hexagonal Sc4SiN3 (P63/mmc)
functional: r2SCAN+rVV10
bulk modulus: 168 GPa

triclinic Ag15GaRhSn7Se8S16 (P1)
functional: r2SCAN+rVV10
density: 5.28 g/cm³
energy above competing phases: 92 meV/atom
cohesive energy: 3.44 eV/atom

tetragonal TiPt2Cd (I4/mmm), (112) surface plane
functional: RPBE
adsorption energy of H by RPBE: -0.05 eV

orthorhombic BaSiS3 (Pnma)
functional: r2SCAN meta-GGA
volume: 24.7 Å³/atom

orthorhombic Nb3Ir5 (Amm2), (100) surface plane
functional: RPA, on RPBE's structures
adsorption energy of CO in the RPA: -1.77 eV

tetragonal CsBaCaH3S (I4mm)
functional: r2SCAN meta-GGA
volume: 25.1 Å³/atom

monoclinic lithium metaarsenate (C2/m), (100) surface plane
functional: DFT (PBEsol)
surface energy: 0.00 J/m2

rhombohedral Ta2Mo2O11 (R-3m)
functional: r2SCAN meta-GGA
calculated band gap: 3.10 eV

hexagonal Ta4GeC3 (P63/mmc)
functional: r2SCAN meta-GGA
shear modulus: 135 GPa
Young's modulus: 346 GPa

tetragonal Be2GeSiP4 (I-4)
functional: r2SCAN+rVV10
elongation of the equilibrium shape: 1.07
flatness of the equilibrium shape: 1
share of the equilibrium shape on its main form of face: 37 %
mean surface energy of the equilibrium shape: 1.39 J/m²
formation energy of a 5 nm particle: -0.213 eV per atom
sphericity of the equilibrium shape: 0.96

Ca2Dy15I16Cl31 (P1)
functional: optB86b-vdW
remark: 4f moments left out
net moment: 0.00 μB/atom

CsPdSe (P21/c)
functional: HSE06 hybrid DFT
calculated least direct gap: 1.02 eV
calculated band gap with spin-orbit coupling: 0.82 eV